DFT results

boron nitride (BN), (110) slab, approximately 9 Å thick
functional: HSE06@PBE
electron affinity (EA): 3.8 eV

Si3C2Ge (C2221), (110) surface, 4.6 Å film
functional: LDA
electron affinity (EA): 4.4 eV

rhombohedral Ga4P2AsSb(11-20) (R3m), 8.1 Å thick film
functional: r2SCAN
electron affinity (EA): 4.0 eV

monoclinic TiZr2Se6 (C2/m), 2D form, 1L
functional: r2SCAN+D3(BJ)
electron affinity (EA): 5.4 eV

1T-tin(IV) selenide, 2D form, N = 4 layers
functional: PBE+D3(BJ)
electron affinity (EA): 5.3 eV
observed: SnSe2 (P-3m1): electron affinity 5.18 eV (n-type)

monoclinic Bi5SbTe9 (Cm), 2D form, N = 2 layers
functional: PBE+D3(BJ)
electron affinity (EA): 4.4 eV

zincblende tin carbide(110) (F-43m), hydrogen-terminated film, 8.9 Å thick
functional: LDA
electron affinity (EA): 2.9 eV

rhombohedral Ga5PAs4(11-20) (R3m), 6.0 Å thick film
functional: LAK
electron affinity (EA): 4.7 eV

orthorhombic aluminium tantalate (AlTaO4) (Pbcn), (010) face, 16.9 Å thick film
functional: PBE
electron affinity (EA): 3.7 eV

zinc-blende SiGe (F-43m), (110) surface, 4.0 Å film, hydrogen-capped
functional: r2SCAN
electron affinity (EA): 2.8 eV

Sc3Al2N5 (C2/m), (100) surface, 13.3 Å film
functional: PBE
electron affinity (EA): 4.6 eV

stishovite (SiO2) (P42/mnm), (001) surface, 8.1 Å film
functional: PBE+D3(BJ)
electron affinity (EA): 4.3 eV
observed: SiO2 (amorphous): electron affinity 0.9 eV (298 K)